MACE-MPA-0 (machine-learned potential) run on Ti2Ru3Al (P4/mmm, #123) finished: heat of formation = -0.79 eV atom⁻¹
PBEsol run on Cu2CdGeS3Te (Cm) finished: heat of formation = -0.34 eV atom⁻¹
PBEsol run on LaScAl4 (F-43m, #216) finished: heat of formation = -0.44 eV atom⁻¹
MS-PBEl run on VW4Si3 (I4/mcm, #140) (remark: doubtful: it includes the strain energy of another functional's geometry) finished: heat of formation = -0.25 eV atom⁻¹
r2SCAN run on Y3AgZn2 (P4/mmm) finished: heat of formation = -0.39 eV atom⁻¹
rev-vdW-DF2 run on LaAu2AgAl2 (P-3m1, #164) (remark: doubtful: it includes the strain energy of another functional's geometry) finished: heat of formation = -0.61 eV atom⁻¹
LDA run on ordered Hf0.5Zr0.5N (Pmmn, #59) (remark: doubtful: it includes the strain energy of another functional's geometry) finished: heat of formation = -2.15 eV atom⁻¹
r2SCAN run on TiTa2C2 (C2/c, #15) finished: heat of formation = -0.78 eV atom⁻¹
OFR2 run on BaInAs (Pnma, #62) (remark: doubtful: it includes the strain energy of another functional's geometry) finished: heat of formation = -0.93 eV atom⁻¹
WC run on ordered Zn1.5Hg0.5V2O7 (C2, #5) (remark: doubtful: it includes the strain energy of another functional's geometry) finished: heat of formation = -1.90 eV atom⁻¹
r2SCAN run on ordered Sn4BiAs0.5P1.5 (Pm, #6) finished: heat of formation = 0.08 eV atom⁻¹
HSE06 run on ordered In0.5Al0.5Se0.75S0.25 (Cm, #8) (remark: doubtful: it includes the strain energy of another functional's geometry) finished: heat of formation = -0.79 eV atom⁻¹
PBEsol run on Ta3VCu2 (Amm2, #38) finished: heat of formation = 0.07 eV atom⁻¹
PBEsol run on Cd5BeS3Te3 (Cm, #8) finished: heat of formation = -0.49 eV atom⁻¹
LDA run on ordered Cs0.75Rb0.25MgP (I4mm, #107) (remark: doubtful: it includes the strain energy of another functional's geometry) finished: heat of formation = -0.69 eV atom⁻¹
PET-OMAD-S (machine-learned potential) run on Cs2PdS2 (Cmc2_1, #36) finished: heat of formation = -0.93 eV atom⁻¹
r2SCAN run on ordered CdPbP0.5As1.5 (C2, #5) finished: heat of formation = -0.05 eV atom⁻¹
PBEsol run on rock-salt neptunium monotelluride (remark: doubtful) finished: heat of formation = -0.32 eV atom⁻¹
HSE06 run on Na2PdNiO4 (P2/m, #10) finished: heat of formation = -1.19 eV atom⁻¹
r2SCAN+D3(BJ) run on Bi3AsS3 (P2_1/m, #11) finished: heat of formation = -0.32 eV atom⁻¹
SevenNet-0 (machine-learned potential) run on Zr4HfTaMo2C8 (C2/m, #12) finished: heat of formation = -0.64 eV atom⁻¹
PBEsol run on cubic calcium hexafluorozirconate finished: heat of formation = -3.85 eV atom⁻¹
LDA run on Zr3CoNi2Al3 (P-62m, #189) (remark: doubtful: it includes the strain energy of another functional's geometry) finished: heat of formation = -0.64 eV atom⁻¹
optB86b-vdW run on Ca2Sr6NiPd (Amm2, #38) (remark: doubtful: it includes the strain energy of another functional's geometry) finished: heat of formation = -0.15 eV atom⁻¹
PET-OMAD-S+D3(BJ) (machine-learned potential) run on InGa2Al3SbP5 (R3, #146) finished: heat of formation = -0.31 eV atom⁻¹
PBEsol run on Hf3Zr3CoAl2 (P-62m, #189) finished: heat of formation = -0.33 eV atom⁻¹
r2SCAN run on HfPtSi (Pnma, #62) finished: heat of formation = -1.16 eV atom⁻¹
WC run on LaPtGe3 (I4mm, #107) (remark: doubtful: it includes the strain energy of another functional's geometry) finished: heat of formation = -0.80 eV atom⁻¹
SevenNet-l3i5 (machine-learned potential) run on TaNb4CN4 (I4mm, #107) finished: heat of formation = -0.86 eV atom⁻¹
PBEsol run on MgZn2P2 (P-3m1) finished: heat of formation = -0.38 eV atom⁻¹
PBEsol run on Cu3AuLi16 (I4/m, #87) finished: heat of formation = -0.04 eV atom⁻¹
PBEsol run on Sc4RuCu2Ga (R-3m, #166) finished: heat of formation = -0.48 eV atom⁻¹